Calculated properties

polar orthorhombic (Pca21) HfO2 with Sr on 3.12% of the cation sites and Ta on 6.25% of the cation sites, stress-free, one quasi-random Hf29Ta2SrO64 cell
functional: HSE06 hybrid DFT
remark: not checked against measurements
calculated energy gap (counting any defect levels): 5.35 eV

vapor-phase conversion of TiH3Cl and BH3 into TiH4 and BH2Cl by exchange of ligands
functional: collision-limit rate theory on CCSD(T)//ωB97X-D3(BJ)
remark: not checked against measurements; no saddle was found, and the real rate may be far lower; the pair may be trapped as a complex
log10 of the upper-bound bimolecular rate constant in cm³/(molecule·s) at 100 °C (high-pressure limit): -26.9
log10 of the upper-bound bimolecular rate constant in cm³/(molecule·s) at 200 °C (high-pressure limit): -23.2
log10 of the upper-bound bimolecular rate constant in cm³/(molecule·s) at 300 °C (high-pressure limit): -20.7
log10 of the upper-bound bimolecular rate constant in cm³/(molecule·s) at 400 °C (high-pressure limit): -19.0

(110) CuCl, reaction Cu(dmae)* → Cu vacancy + Cu(dmae)(g) (dmae = 2-dimethylaminoethoxide) at a top Cu atom (originally bonded to 3 Cl), 1.60 nm² supercell
functional: ωB97M-V//r2SCAN+rVV10
remark: not checked against measurements; the whole slab distorted, so it may not be the real surface
etch product desorption energy: 3.30 eV

dissociation of adsorbed N2H4 into 2 adsorbed NH2 on Mo(110) with 1.8 preadsorbed CH2CHCHCH2 per nm², supercell area of 1.12 nm²
functional: optB88-vdW//rev-vdW-DF2
remark: the same calculation in rev-vdW-DF2 missed its lab check on clean surfaces' barriers; the layer has a lower arrangement that the search missed
forward barrier E_a,fwd, referenced to the adsorbed reactant: 0.18 eV
E_a,rev (from separately adsorbed products): 3.23 eV
ΔΔE_TS (covered − clean, each vs. gas phase): 0.27 eV

Ta-site Ge in amorphous Ta50N32O18, averaged over sites
functional: r2SCAN meta-GGA
remark: a learned potential made the glass
net Bader charge of Ge: -0.16 e
Bader region volume of the Ge atom: 15.8 Å^3
local magnetic moment of Ge: 0 Bohr magnetons
minimum interatomic distance to Ge: 2.11 Å

amorphous In-Zn oxide (In:Zn = 1:2), Zn atom (neighbours O at 1.95, 1.95 and 2.01 Å; H at 1.60 Å; nearest metal Zn at 2.67 Å; 1.6 Å from the defect) at an O vacancy holding one H (charge -1; as H on metal; the missing O was bonded to 4 Zn; nearest metals Zn at 1.7 Å, Zn at 1.7 Å, Zn at 1.9 Å, Zn at 2.3 Å and Zn at 3.2 Å)
functional: LAK on r2SCAN geometries
remark: such values missed their lab check; a learned potential made the glass; it may ionize in a larger cell; metals trap two of the electrons, and in HSE06 such forms are almost never as stable as charge +1; the sign means little, as η is near 1
⁶⁷Zn NMR quadrupolar coupling parameter C_Q: 18.6 MHz
η_Q: 0.89

hydroxylated monoclinic (-111) HfO2 with surface densities of 2.3 × 10¹⁴ cm⁻² terminal OH, 2.3 × 10¹⁴ cm⁻² bridging OH and 2.3 × 10¹⁴ cm⁻² H2O, Cl atom (in Cl4Si2; bonded to Si; one of 4 alike) of reacted Si2Cl6 (split into Cl4Si2 (on O) and 2 × Cl (on Hf)), adsorption density 0.76 nm⁻²
functional: r2SCAN ΔSCF on r2SCAN+rVV10 geometries
remark: not checked against measurements; other products may be lower
Cl 2p3/2 XPS chemical shift referenced to the Cl atom bonded to Si in the free Si2Cl6 molecule: -1.95 eV
initial-state contribution to the chlorine 2p3/2 chemical shift from chlorine bonded to silicon in Si2Cl6 vapour: -1.01 eV
core-hole screening part of the Cl 2p3/2 CLS relative to Cl bonded to Si in an isolated Si2Cl6 molecule: -0.94 eV

Ni(CO)2* dissociation to Ni(CO)* and CO* on the Si-terminated NiSi2(111) surface at a precoverage of 15.6 Ni nm⁻², supercell area of 1.15 nm²
functional: rev-vdW-DF2
remark: this method puts whole depositions too far uphill
reaction energy with each species adsorbed separately: 0.20 eV